First-principles data

PET-OMat-S (machine-learned potential) gives rhombohedral K4CuP2 (potassium copper phosphide) (R-3m, #166) a shear modulus (Hill average) of 8.40 GPa, a Young's modulus (Hill average) of 21.66 GPa, an elastic constant C11 of 29.77 GPa, an elastic constant C12 of 11.54 GPa, an elastic constant C13 of 8.31 GPa and an elastic constant C33 of 38.67 GPa. PBEsol+DMFT gives tetragonal intermetallic Hf5Ru (P4/mmm, #123) a largest lasting moment of a d shell in the paramagnet of 0.066 μB, a largest instantaneous moment of a d shell of 1.462 μB and a mass enhancement of the quasiparticles of 1.012. LDA gives tetragonal Co4Al3Si (cobalt aluminum silicide) (P4/mmm, #123) an elastic constant C13 of 192.4 GPa, an elastic constant C33 of 241.8 GPa, an elastic constant C44 of 150.8 GPa, a largest spin moment on one atom of 0.293 μB, a Poisson's ratio (Hill average) of 0.315 and a longitudinal speed of sound in a polycrystal of 7.113 km/s. HSE06 gives tetragonal intermetallic TiZnCd2 (P4/mmm, #123) (in the unit cell of TiZnIn2) (remark: doubtful) a Poisson's ratio (Hill average) of 0.279, a longitudinal speed of sound in a polycrystal of 4.115 km/s, a transverse speed of sound in a polycrystal of 2.279 km/s and an elastic Debye temperature of 285.1 K. SCAN+rVV10 gives monoclinic ScVTa2O8 (scandium vanadium tantalum oxide) (P2, #3) (biaxially strained by -1.5% in the (001) plane) a largest spin moment on one atom of 1.820 μB. PET-OMAD-S (machine-learned potential) gives monoclinic Nb3TaVN5 (niobium tantalum vanadium nitride) (Cm, #8) (biaxially strained by +1% in the (001) plane) a volume of 10.4 Å³ per atom. LDA predicts that trigonal Sc3As2Se (P-3m1, #164) has a volume of 19.3 Å³ per atom. MS2 gives trigonal Fe2Rh3Ge (iron rhodium germanide) (P-3m1, #164) a net moment of 1.32 μB per atom. PBEsol gives CoPt4 (I4/mmm) (+1.6% biaxial strain in the (001) plane, other dimensions held) (remark: doubtful) a magnetocrystalline anisotropy (positive for an easy axis) of 0.214 meV/atom, a magnetocrystalline anisotropy per volume (positive for an easy axis) of 2.343 MJ/m³ and an energy relative to the unstrained cell of 13.22 meV/atom. vdW-DF2 gives trigonal intermetallic RuIr2Co2 (P-3m1, #164) (120° spiral magnetic order) a net moment of 0.00 μB per atom. OFR2 gives Pd5PbAs (P4/mmm) a density of states within about 0.2 eV of the Fermi level of 0.459 states/eV per atom. PBEsol gives V6AlGa (P-4m2) (-1.5% biaxial strain in the (001) plane, other dimensions held) a density of states within about 0.4 eV of the Fermi level of 1.418 states/eV per atom, a spin polarisation near the Fermi level of -2.15 %, a largest spin moment on one atom of 0.107 μB and a mean in-plane stress, positive in tension of -5.909 GPa. optPBE-vdW gives rhombohedral SrSiF6 (R-3, #148) a mean electron mass of 0.55 electron masses. v2-sregTM gives tetragonal AgNi2VS4 (silver nickel vanadium sulfide) (P-42m, #111) (biaxially strained by -1% in the (001) plane) (remark: doubtful: the average over energy may be far from the value at the Fermi level itself, and can even change the other way) a density of states within about 0.2 eV of the Fermi level of 0.610 states/eV per atom. HSE06+D3 gives monoclinic C6H6BFO2 (P21/c, #14) (biaxially strained by +2% in the (010) plane, cell otherwise fixed) a mean electron mass of 2.92 electron masses. HSE06 predicts that orthorhombic Mg2Pb2ZnSe5 (magnesium lead zinc selenide) (Imm2, #44) has a calculated smallest direct gap of 1.912 eV.